DFT results

hafnium zirconium nitride (HfZrN<sub>2</sub>) [No. 123] / PBEsol / density of states within about 0.2 eV of the Fermi level: 0.306 states/eV per atom / mean Fermi velocity: 10.19 10⁵ m/s / shear modulus (Hill average): 165.9 GPa / Young's modulus (Hill average): 415.9 GPa / elastic constant C11: 494.4 GPa / elastic constant C12: 241.7 GPa